HfWTi3C5 (space group #160), neutral vacant titanium site (VTi) (site 3 of 3), 40 atoms per supercell, pure elements as reference by r2SCAN+SOC (remark: doubtful: it includes the strain energy of another functional's geometry) => ΔE_f 9.29 eV
K2NaNbSe4 (space group #121), (100) slab, 8.0 Å thin film by TASK (remark: doubtful: the cells may differ in a second way, such as a distortion that only some of them made, so their differences needn't come from the stated change) => electron affinity χ 3.35 eV
Ge3SSeTe (space group #8), (010) slab, 7.9 Å thin film by DFT-PBEsol => electron affinity χ 4.12 eV
Ta3Mo, (001) film, about 11 Å thick ({332} on the underlying cubic axes), with W for the outermost Ta by HISS => density of electronic states g(E) within roughly 0.2 eV on either side of the Fermi level 0.586 states/eV per atom
ordered ZnSn0.5Si0.5N2 (space group #82), neutral zinc-on-silicon antisite defect (ZnSi), supercell size: 40 atoms by CAM-B3LYP => theoretical widest gap in the density of states around E_F 2.120 eV, theoretical energy gap between occupied and unoccupied states 0.000 eV, total spin magnetic moment of the cell 2 Bohr magnetons, largest single-site spin moment (m_max) 0.323 Bohr magnetons
Sc6Co3As2P (space group #5) by DFT (r2SCAN) => polycrystalline transverse sound velocity 3.430 km/s, Debye temperature Θ_D from the average sound velocity 441.9 K
Ba3Pd7In2 (space group #12), (100) slab, 4.7 Å thin film by hybrid DFT (HSE06) => theoretical E_g 0.00 eV
Fe3RhCo2 (space group #123), (110) slab, 6.0 Å thin film by DFT-PBEsol => average nearest-neighbor distance ⟨d_NN⟩ 2.411 angstrom, film thickness t from the outermost nuclear positions 4.087 angstrom, shortest interatomic distance 2.342 angstrom
Fe2Pt2Ni7 (space group #12) by DFT-PBEsol => net magnetic moment μ 0.95 Bohr magnetons per atom
B2AsP (space group #115), neutral vacant arsenic site (VAs), 32 atoms per supercell, pure elements as reference by DFT (LDA) (remark: doubtful: it includes the strain energy of another functional's geometry) => ΔE_f 5.51 eV
Li2FeBr4 (space group Cmmm), Ga substituting for Fe, 1 in 4 by r2SCAN+rVV10 => total spin magnetic moment of the cell 13 Bohr magnetons, largest single-site spin moment (m_max) 3.643 Bohr magnetons
Ga5AlN5As (space group #143), neutral vacant gallium site (VGa) (site 3 of 3), 36 atoms per supercell, pure elements as reference by rMS-RPBEl (remark: doubtful: the cell isn't fully relaxed) => ΔE_f 5.96 eV
Pb2SnS3 (space group #71) by DFT-PBEsol => theoretical E_g 0.00 eV
Li8Pb3 (space group #12), (110) slab, 4.0 Å thin film by DFT-PBEsol => E_vac − E_F 3.01 eV
Pt5Sn2 (space group #123) by DFT-PBEsol => formation energy -0.37 eV per atom
ordered Cd0.4Hg0.6Se0.2Te0.8 (space group #5) by DFT-PBEsol => ΔE_mix vs. I-4 Cd5SeTe4 and I-4 Hg5SeTe4 1.366 meV/atom
HfZr2Rh3 (space group Immm) by OFR2 (remark: doubtful: it includes the strain energy of another functional's geometry) => formation energy -0.86 eV per atom
La4YAu5 (space group #123) by SevenNet-0 (machine-learned potential) => atomic volume 26.3 Å^3/atom
V2Ir3Al (space group P4/mmm), (110) surface, 7.9 Å film by HSEsol+SOC => density of electronic states g(E) within roughly 0.2 eV on either side of the Fermi level 0.633 states/eV per atom
ScZrIn (space group #107), (100) slab, 8.2 Å thin film by DFT (r2SCAN) => E_vac − E_F 3.04 eV
HfPtSe3Te (space group Cm), sheet, 2 layers by r2SCAN+D3(BJ) => cleavage energy 0.36 J m⁻²
Hf2CoSn (space group P21/m) by AM05 => density of electronic states g(E) within roughly 0.4 eV on either side of the Fermi level 0.805 states/eV per atom
CsCrVCl6 (space group P312), neutral Li interstitial, 27-atom cell, from the pure elements by DFT (r2SCAN) => ΔE_f -1.89 eV
bismuth orthosilicate (Bi4Si3O12) (space group #220), hafnium at the bismuth position (HfBi), sublattice concentration 1/8 by r2SCAN+rVV10 => total spin magnetic moment of the cell 1 Bohr magnetons, largest single-site spin moment (m_max) 0.060 Bohr magnetons